Computed values

crystal, system, method, remark, result
Li at the Σ5 (210)[001] symmetric tilt grain boundary in bcc Mo, one solute atom per 0.89 nm², PBEsol, the same calculation in r2SCAN missed its lab check, "impurity segregation energy from substitutional solution in bulk molybdenum, energetically most favourable site (negative if bound) -0.44 eV"
"Si-H cleavage, Si(CH3)3-H cluster for H-rich SiC or SiCO, OH⁻, aqueous", "plus 3 explicit H2O, etchant conc. 1 M, proceeding associatively", B3LYP-D4/C-PCM, this method missed its lab check, increase in Gibbs energy at 25 °C across the pair of points setting the barrier in ωB97M-V 98.2 kJ/mol
sapphire (Al2O3), "Ni interstitial defect, N↑ − N↓ equivalent to 1 μB at q = +1 and 0 μB at q = 0", HSE06, such energies were too low in their lab check, Franck-Condon photoionization energy for electron release from charge 0 4.22 eV; vertical emission energy for radiative hole capture at charge state 0 3.90 eV
beta-Ga2O3, "Ge replacing Ga neighboring Be replacing Ga, charge +1, spin 1/2, on the Ga site with 4 O at a mean 1.84 Å and the Ga site with 4 O at a mean 1.84 Å, about C1 symmetry, nucleus: Ga with 6 O at 1.91 to 2.09 Å, 2.09 Å from the atom with the most spin", DD-PBE0 on HSE06 geometries, the isotropic part lacks core polarization, "⁶⁹Ga isotropic hyperfine coupling -51.0 MHz; b(⁶⁹Ga) (axial hf term, A∥ = a + 2b) -0.91 MHz"